initially clean Ag(100) after adsorption of 0.8 O atoms per nm², removal of one surface atom as AgO(g), 1.33 nm² supercell / rev-vdW-DF2//r2SCAN+rVV10 (remark: not checked against measurements; an upper bound) / ΔE_rem (minimum over sites found, any ligands supplied by the surface) 4.71 eV
Nb4N3 [I4/mmm, #139], migration of the Cr interstitial / r2SCAN meta-GGA / net atomic charge of Cr from Bader analysis, lowest-energy state 0.16 e / μ(Cr) in the lowest-energy state 0 μ_B / ground-state relaxation volume 12.4 Å³ / closest Cr-N contact in the lowest-energy structure 2.17 Å / closest Cr-Nb contact in the lowest-energy structure 2.23 Å